Simulation summary

| compound | space group | case | method | result |
|---|---|---|---|---|
| Ti2HfCN2 | #156 | uniaxially strained by +2% along [0001] | PBE | a-axis lattice constant 3.095 Å; c-axis length 15.43 Å; density ρ 8.153 g/cm3; average nearest-neighbor distance 2.182 Å; distance from titanium to the closest atom in its first coordination shell 2.151 Å; longest Ti–neighbour distance in the first coordination sphere 2.227 Å |
| Sr2NiTl2O6 | #139 | - | PBE+U | a-axis lattice constant 3.816 Å; c-axis length 23.00 Å |
| LiLu4Mn3Sn4 | #8 | - | PBE | a-axis lattice constant 16.42 Å; unit-cell parameter b 9.414 Å; c-axis length 6.610 Å; conventional unit-cell parameter β 90.00 deg |
| Hg2Cd2SeSTe2 | #25 | - | LDA | a-axis lattice constant 4.382 Å; unit-cell parameter b 17.55 Å; c-axis length 6.153 Å; density ρ 6.963 g/cm3; average nearest-neighbor distance 2.627 Å; distance from mercury to the closest atom in its first coordination shell 2.583 Å |
| MnFe2 | #164 | ε_biax = -3% in the (0001) plane | PBEsol | a-axis lattice constant 3.808 Å; c-axis length 4.903 Å; density ρ 8.987 g/cm3; average nearest-neighbor distance 2.341 Å; distance from manganese to the closest atom in its first coordination shell 2.338 Å; longest Mn–neighbour distance in the first coordination sphere 2.471 Å |
| YScTa2O8 | P2 | +2% uniaxial strain along [010] | PBEsol | a-axis lattice constant 4.914 Å; unit-cell parameter b 5.758 Å; c-axis length 5.168 Å; density ρ 7.091 g/cm3; average nearest-neighbor distance 1.966 Å; distance from tantalum to the closest atom in its first coordination shell 1.893 Å |
| Fe2Ir3B | #212 | - | PBE | a-axis lattice constant 6.733 Å |
| W2NiCuAl4 | #123 | - | PBEsol | a-axis lattice constant 3.806 Å; c-axis length 7.645 Å; density ρ 8.963 g/cm3; average nearest-neighbor distance 2.681 Å; distance from nickel to the closest atom in its first coordination shell 2.677 Å; longest Ni–neighbour distance in the first coordination sphere 2.692 Å |
| Rb2ScAgBr6 | #225 | ε_biax = +1.5% in the (111) plane | PBE | a-axis lattice constant 11.11 Å; density ρ 3.893 g/cm3; average nearest-neighbor distance 2.931 Å; distance from scandium to the closest atom in its first coordination shell 2.671 Å; longest Sc–neighbour distance in the first coordination sphere 2.671 Å; strain along the (111) plane normal -1.581 % |
| TbMn2Ir2B4 | #77 | - | PBE | a-axis lattice constant 7.302 Å; c-axis length 3.942 Å |
| Ho3Fe2Ga9 | #12 | - | PBE | a-axis lattice constant 12.99 Å; unit-cell parameter b 9.419 Å; c-axis length 4.228 Å; conventional unit-cell parameter β 108.8 deg |
| Gd4Ir9Si5 | #166 | - | PBE+U | a-axis lattice constant 5.570 Å; c-axis length 34.14 Å |